## hydroxylated m-HfO2(-111) with 2.3 terminal and 2.3 bridging OH groups per nm², band of the antisymmetric Hf-O stretch of O bonded to three Hf and W (mixed with the Hf-F stretch of F bonded to Hf and W; one mode per cell) at the reacting site after the step O-H* + WF6 → O-WF5* + HF, 1.3 nm² cell
DFT (PBEsol) results
remark: other bonds also changed, which the equation doesn't show; the product may have lower forms
⟨d⟩ of the stretching bonds: 2.281 Å

## reaction HfI4(g) + 1/2 H2(g) + NH3(g) → HfN(s) + 4 HI(g)
RPBE//rev-vdW-DF2 results
remark: this method missed its lab check, putting depositions too far uphill
ΔE_rxn (electronic): 2.84 eV
ΔG_rxn (200 °C, each gas at 1 bar): 1.62 eV
ΔG_rxn (300 °C, each gas at 1 bar): 1.45 eV
ΔG_rxn (400 °C, each gas at 1 bar): 1.28 eV

## adsorbate-free GaAs(110), reaction Ga(CH3)3(g) → Ga(CH3)2* + CH3* (dissociative adsorption; Ga(CH3)2 goes to the As atom and CH3 to the Al atom) at two bonded surface atoms (bare Al and bare As), 1.35 nm² cell
HSE06-D3(BJ)//r²SCAN+rVV10 results
remark: not checked against measurements
overall reaction energy, from the separated reactants to the product: -1.91 eV

## gaseous Ti(NH2)(NMe2)2, name: amidobis(dimethylamido)titanium
G0W0@ωB97X-D3(BJ)//ωB97X-D3(BJ) results
remark: not checked against measurements
E_B of occupied level 7 (numbered from the HOMO, degenerate levels grouped): 12.4 eV
E_B of occupied level 8 (numbered from the HOMO, degenerate levels grouped): 12.8 eV
E_B of occupied level 9 (numbered from the HOMO, degenerate levels grouped): 13.1 eV
E_B of occupied level 10 (numbered from the HOMO, degenerate levels grouped): 13.7 eV
E_B of occupied level 11 (numbered from the HOMO, degenerate levels grouped): 14.9 eV
E_B of occupied level 12 (numbered from the HOMO, degenerate levels grouped): 15.3 eV

## MgO, Na_Mg-Al_Mg associate, charge 0
DFT (r2SCAN) results
mean Bader charge per atom for 2 O atoms lying 1.5 Å from the defect center: -1.67 e
mean Bader charge per atom for 2 O atoms lying 2.5 Å from the defect center: -1.69 e
mean Bader charge per atom for 2 O atoms lying 2.7 Å from the defect center: -1.65 e
mean Bader charge per atom for 2 O atoms lying 3.2 Å from the defect center: -1.69 e
mean Bader charge per atom for 2 O atoms lying 3.4 Å from the defect center: -1.65 e
mean Bader charge per atom for 3 Mg atoms lying 3.9 Å from the defect center: 1.67 e

## LuAlSi in Cmcm, (101) top surface, current along [10-1], single crystal with fully diffuse surfaces
r²SCAN + a Boltzmann size-effect model results
remark: not checked against measurements; its bulk resistivity comes from a calculation that missed its lab check
electrical resistivity at T = 295 K for a square cross-section interconnect line with 5 nm width: 32.9 μΩ·cm
electrical resistivity at T = 295 K for a square cross-section interconnect line with 10 nm width: 23.6 μΩ·cm
electrical resistivity at T = 295 K for a square cross-section interconnect line with 20 nm width: 18.3 μΩ·cm

## cubic Y2O3, Zr_Y-Al_Y associate, in its lowest form at each charge
DFT (r2SCAN) results
remark: its two charges lie on unlike sites or axes; not checked against measurements
(2+/+) double donor level above the valence band: 0.09 eV
pressure derivative of the (+2/+1) level position above the valence-band maximum: 16 meV/GPa
d[E_C − ε(+2/+1)]/dP: 11 meV/GPa

## OH-covered bixbyite In2O3(111), bridging OH site density 3.4 per nm², reaction O-SnBr3* + H2O → O-SnBr2(OH)* + HBr (co-reactant's ligand exchange; following O-H* + SnBr4 → O-SnBr3* + HBr; the grafted Sn is bonded to one O and one OH of the surface), 1.78 nm² cell
RPBE//r²SCAN+rVV10 results
remark: r2SCAN+rVV10 missed its lab check on barriers; a higher saddle may lie on the way; a lower path may exist; the barrier may be largely the molecule's release from another site
E_a (relative to the adsorbed state): 1.32 eV
ΔE_TS with reactants at infinite separation as reference: 0.87 eV
reverse activation energy from the adsorbed products: 0.13 eV
max(E_j − E_i) over all states i and later states j of the reaction path, including the desorbed state: 1.32 eV

## freestanding (110)-oriented rutile SnO2 (P42/mnm) film 6 cation layers thick, 2×1 cell, bare, doped with 1 Ti for Sn per 43 Å² cell, dopants in the second cation layer
r²SCAN on r²SCAN+rVV10 geometries results
remark: the same calculation in r2SCAN+rVV10 missed its lab check
E_seg (vs. middle of the film, negative = favorable): -0.090 eV per Ti

## hydroxylated α-Al2O3(0001), with 15.3 bridging OH per nm², band of the Al-O stretch of OH bonded to two Al and Ru (one mode per cell) at the reacting site after the step O-H* + RuCp2 → O-Ru(C5H5)* + CpH, 1.4 nm² cell
rev-vdW-DF2 results
remark: the product may have lower forms
⟨d⟩ of the stretching bonds: 1.845 Å

## bare tetragonal W2N(001), of the β-Mo2N type, ordered monolayer of the thiol C4H10S (R-SH → RS* + ½ H2, R = butyl), 3.64 molecules per nm², 2 per cell
rev-vdW-DF2 results
remark: this kind of calculation missed its lab check
monolayer thickness (top atom of the uncoated surface to top atom of the molecules, excluding H): 5.1 Å

## La atom inserted into amorphous Y2Si2O7, charge +2, Fermi level at mid-gap, mean over cells' lowest sites
HSE06 on r²SCAN geometries results
remark: not checked against measurements; a learned potential made the glass; charge or spin leaves the guest in some cells
solution energy with a gas-phase La atom as reference: -6.72 eV

## a-In–Ga–Zn–O with cation ratio In:Ga:Zn = 5:1:3, O atom (bonded to 2 In and 2 Zn; 3.24 Å from the defect) at an O vacancy holding one H (charge +1; as H on metal; the missing O was bonded to 1 In, 1 Ga and 1 Zn; nearest metals Ga at 1.7 Å, Zn at 1.8 Å, In at 2.3 Å, Zn at 3.4 Å and In at 3.5 Å)
LAK on r²SCAN geometries results
remark: such values missed their lab check; a learned potential made the glass
C_Q(¹⁷O): 3.62 MHz

## one Rh interstitial in phosphorus-doped silica glass with one P per eight Si, charge +1, mean over cells
DFT (r2SCAN) results
remark: the glass is a bond-switching model
Bader charge on the rhodium (Rh) atom at the migration transition state: 0.74 e
total magnetic moment at the transition state of migration: 2 Bohr magnetons
d_NN(Rh) at the migration transition state: 2.20 Å
deformation energy of the glass at the diffusion transition state: 0.59 eV

## amorphous indium-gallium oxide (1:5 In:Ga), Ga atom (bonded to 5 O; to 4 O without the defect; 2.50 Å from the defect) at an O vacancy (charge +2; the missing O was bonded to 3 Ga; nearest metals Ga at 1.7 Å, Ga at 2.1 Å, Ga at 2.2 Å, Ga at 2.5 Å and Ga at 3.3 Å)
DFT (r2SCAN) results
remark: not checked against measurements; a learned potential made the glass; without the cell's charged background, about 0.2 eV higher per unit of positive charge; with the core hole its sign may differ
initial-state Ga 1s core-level shift (CLS) from the mean Ga binding energy in the defect-free film: -0.65 eV
initial-state chemical shift of the Ga 1s XPS binding energy from the same atom's defect-free value: -0.40 eV

## amorphous gallium-zinc oxide (1:5 Ga:Zn), O atom (bonded to 1 Ga and 3 Zn; 3.01 Å from the defect) at interstitial H (charge -1; as H on metal; nearest metals Zn at 1.6 Å, Zn at 1.7 Å, Zn at 2.7 Å, Zn at 2.9 Å and Zn at 3.0 Å)
HSE06 on r²SCAN geometries results
remark: such values missed their lab check; a learned potential made the glass; usually not the lowest form at this charge; includes a lasting rearrangement of the glass
C_Q(¹⁷O): -2.78 MHz

## single-layer SnS-type SnSiSe2 with upper Si/Se and lower Sn/Se atoms, in a form with no polar shift, on the polar form's lattice
DFT (PBEsol) results
remark: not checked against measurements; the gap closes away from the polar form, so it's sensitive to the k-mesh
total energy minus that of the polar form: 147.55 meV per 4-atom cell

## bilayer of GaSe-type GaInS2 (S-In-Ga-S from the bottom) on HfSe2 in AbC CbbC stacking, sites lettered from the bottom, anions in capitals, strained to a common lattice
HSE06-D3(BJ) on r²SCAN+rVV10 geometries results
remark: not checked against measurements
Δφ (electrostatic potential in vacuum, above minus below): 445.0 mV

## LaF3 (0001) surface, ligand transfer F* + BBr3 → Br* + BFBr2, which hands Br to a top La atom (originally bonded to 9 F), 1.33 nm² cell
rev-vdW-DF2//r²SCAN+rVV10 results
remark: r2SCAN+rVV10 missed its lab check on barriers; a lower path may exist; a more strongly bound state lies off this path
largest cumulative energy rise from any state to a later one on the reaction and desorption pathway: 1.02 eV

## reaction Ti(N(CH3)2)2Cl2(g) + 4 SiH4(g) → TiSi2(s) + 2 CH3NCH2(g) + 2 SiH3Cl(g) + 6 H2(g)
r²SCAN+rVV10//rev-vdW-DF2 results
remark: this method missed its lab check, putting depositions too far uphill
ΔE_rxn (electronic): 3.05 eV
ΔG_rxn (200 °C, each gas at 1 bar): -0.28 eV
ΔG_rxn (300 °C, each gas at 1 bar): -0.87 eV
ΔG_rxn (400 °C, each gas at 1 bar): -1.48 eV

## a-In–Ga–Zn–O with cation ratio In:Ga:Zn = 1:1:4, O atom (bonded to 1 Ga and 2 Zn; 2.90 Å from the defect) at an O vacancy with one H 3.6 Å away (charge -1; as H on metal; the missing O was bonded to 2 In and 2 Zn; the metals nearest to the vacant site are In at 1.8 Å, In at 2.1 Å, Zn at 2.3 Å, Zn at 2.4 Å and In at 3.5 Å)
HSE06 on r²SCAN geometries results
remark: such values missed their lab check; a learned potential made the glass; it may ionize in a larger cell; metals trap two of the electrons, and in HSE06 such forms are almost never as stable as charge +1
C_Q(¹⁷O): 4.97 MHz

## bond-breaking step that turns adsorbed CH2C(CH)NCCHN into adsorbed CH2C(C)NCCHN plus hydrogen adatom on Co/Si-terminated CoSi2(110)
harmonic transition-state theory on optB88-vdW//rev-vdW-DF2 results
remark: the same calculation in rev-vdW-DF2 missed its lab check on barriers
log₁₀ of the forward rate constant k_f (s⁻¹) at 200 °C: -1.2
log₁₀ of the forward rate constant k_f (s⁻¹) at 300 °C: 1.5
log₁₀ of the forward rate constant k_f (s⁻¹) at 400 °C: 3.3
log10 of the reverse rate constant in s⁻¹ at 300 °C, per site at unit coverages: 8.6

## low-density amorphous structure of InGaZnO4 at 5.53 grams per cubic centimetre, O atom (bonded to 1 In and 2 Ga; 3.46 Å from the defect) at an O vacancy with one H 2.5 Å away (charge -1; as H on metal; the missing O was bonded to 4 In; the metals nearest to the vacant site are In at 1.9 Å, In at 2.0 Å, In at 2.5 Å, In at 2.7 Å and Ga at 3.6 Å)
LAK on r²SCAN geometries results
remark: such values missed their lab check; a learned potential made the glass; metals trap two of the electrons, and in HSE06 such forms are almost never as stable as charge +1; includes a lasting rearrangement of the glass
C_Q(¹⁷O): 5.38 MHz

## 4H-SiC in P63mc, Pd on Si's site, 4H polytype, charge -1, spin 3/2, on the hexagonal site of Si, about C3v symmetry, nucleus: C with 4 Si at 1.87 to 1.89 Å, 4.77 Å from the atom with the most spin, mean of 6 alike
PBEsol on HSE06 geometries results
isotropic ¹³C hyperfine coupling constant: 5.39 MHz
¹³C anisotropic hyperfine parameter b (A∥ = a + 2b): 1.24 MHz
N↑ − N↓ in the atom's Voronoi cell: 0.033 electrons

## hexagonal TaN in P-62m, no. 189, magnesium diffusing by the vacancy mechanism, on Ta's site, paired with a vacancy of Ta, rich limits set by the pure elements or spontaneous vacancies, ignoring other compounds
PBEsol on r²SCAN geometries results
remark: the same calculation in r2SCAN missed its lab check; may not be converged with the cell's size; diffusion in real samples may be far faster
activation energy of diffusion with equilibrium vacancies, Ta-rich: 7.43 eV
activation energy of diffusion with equilibrium vacancies, N-rich: 4.74 eV

## amorphous gallium-zinc oxide (1:1 Ga:Zn), O atom (of a hydroxyl; neighbours Zn at 1.89 Å (which has 4 O), Zn at 1.98 Å (4 O); H at 0.970 Å; 0.97 Å from the defect) at interstitial H (charge -1; as a hydroxyl; nearest metals Zn at 2.4 Å, Zn at 2.4 Å, Zn at 2.6 Å, Zn at 2.7 Å and Zn at 3.2 Å)
HSE06 ΔSCF on r²SCAN geometries results
remark: a learned potential made the glass; metals trap two of the electrons; includes a lasting rearrangement of the glass; without the cell's charged background, about 0.2 eV higher per unit of positive charge
O 1s core-level shift (CLS) from the mean O binding energy in the pristine film: 0.71 eV

## baddeleyite (ZrO2), Mg_Zr-Ge_Zr associate, charge -1, spin 1/2, about C1 symmetry, nucleus: Zr with 7 O at 2.05 to 2.31 Å, 3.64 Å from the atom with the most spin
r²SCAN on HSE06 geometries results
remark: this charge is never the stable one
C_Q(⁹¹Zr): -30.2 MHz
N↑ − N↓ in the atom's Voronoi cell: 0.000 electrons

## hydroxylated α-cristobalite SiO2(101) (single silanols, 4.9 OH/nm²), band of the O-H stretch of weakly hydrogen-bonded OH bonded to Si (the lower in wavenumber of 2 such; one mode per cell) at the reacting site before the step In-O-H* + HfCl4 → In-O-HfCl3* + HCl (earlier: InMe3 binds at O-H and loses Me as CH4, then H2O replaces the grafted group's Me with OH, releasing CH4 (twice)), 1.6 nm² cell
DFT (PBEsol) results
⟨d⟩ of the stretching bonds: 0.985 Å

## ZnO, In_Zn-Ag_Zn associate, charge +1, spin 1/2, about C1 symmetry, nucleus: O with 4 Zn at 1.97 to 2.01 Å, 3.06 Å from the atom with the most spin
DD-PBE0 on HSE06 geometries results
¹⁷O Fermi contact term: -7.63 MHz
¹⁷O anisotropic HFCC A_aniso (A∥ = A_iso + 2A_aniso): -2.28 MHz
C_Q(¹⁷O): 0.64 MHz
N↑ − N↓ in the atom's Voronoi cell: 0.014 electrons

## a single Ga adatom on bare NiSi(010), in the setting Pnma, whose b is the shortest axis
transition-state theory on rev-vdW-DF2 with r²SCAN+rVV10's prefactor results
remark: the same calculation in r2SCAN+rVV10 missed its lab check on barriers; probably depends on the cell's size; the thin slab distorts; the surface is metastable, as it has a lower form
k_hop per path along the easiest direction (T = 25 °C): 9100 s⁻¹
k_hop per path along the easiest direction (T = 100 °C): 460000 s⁻¹
k_hop per path along the easiest direction (T = 250 °C): 4.1e+07 s⁻¹
k_hop per path along the easiest direction (T = 400 °C): 4.8e+08 s⁻¹

## cubic ordered Mg0.25Zn0.75Se in P-43m, no. 215, point defect Y_Mg, an ordered alloy, with the pure elements as reservoirs
rev-vdW-DF2 with HSE06 band edges results
remark: not checked against measurements
defect formation energy with E_F halfway between the VBM and CBM: -0.63 eV
most stable charge state with the Fermi level at midgap: 1 e

## transition state for the protolysis reaction TaBr5 + HN(CH3)2 → Ta(N(CH3)2)Br4 + HBr in the gas phase, singlet path
ωB97X-D3(BJ) results
d(Ta–Br) of the breaking bond: 3.88 Å
Mayer bond order of the scissile tantalum–bromine bond: 0.17
d(H–N) of the breaking bond: 1.10 Å
Mayer bond order of the scissile hydrogen–nitrogen bond: 0.67
forming Ta–N bond length: 2.19 Å
MBO of the forming Ta–N bond: 0.67